* P21/c monoclinic phase of Hf0.25Zr0.75O2 with Mg dopants at 6.25% of cation sites and charge-neutralizing O vacancies at 3.12% of sites, stress-free, Zr23Hf7Mg2O62 SQS supercell, one configuration: r2SCAN+rVV10 (remark: not checked against measurements) Hill average of the bulk modulus, KH 200 GPa, GH 91 GPa
* o-HfO2 (Pca21) with 6.25 cation % La filled layer by layer into adjacent cation planes stacked along [001] and compensating vacancies at 1.56% of the O positions, no external stress, supercell composition Hf30La2O63: LDA (remark: not checked against measurements) Hill average of the bulk modulus, KH 219 GPa, GH 109 GPa
* tetragonal (P42/nmc) Hf0.5Zr0.5O2 with Tb on 6.25% of the cation sites and compensating vacancies on 1.56% of the O sites, stress-free, one quasi-random Hf15Zr15Tb2O63 cell: r2SCAN+rVV10 (remark: not checked against measurements) Hill average of the bulk modulus, KH 199 GPa, GH 70 GPa
* polar orthorhombic (Pca21) ZrO2 with Ca on 3.12% of the cation sites and W on 3.12% of the cation sites, stress-free, one quasi-random Zr30CaWO64 cell: r2SCAN+rVV10 (remark: not checked against measurements) Hill average of the bulk modulus, KH 198 GPa, GH 104 GPa
* Mg-doped polar orthorhombic (Pca2_1) HfO2 with Mg on 3.12% of cation sites, compensating vacancies on 1.56% and uncompensated vacancies on 1.56% of the O sites, stress-free, Hf31MgO62 SQS supercell, one configuration: LDA (remark: not checked against measurements) Hill average of the bulk modulus, KH 228 GPa, GH 110 GPa
* europium-doped HfO2 in the polar Pca2_1 phase, Eu on 18.8% of cation sites with compensating V_O on 4.69% of O sites, stress-free, Hf26Eu6O61 SQS supercell, one configuration: LDA (remark: not checked against measurements; the polar phase is strongly distorted; a more distorted form of the stress-free polar phase is lower) Hill average of the bulk modulus, KH 209 GPa, GH 84 GPa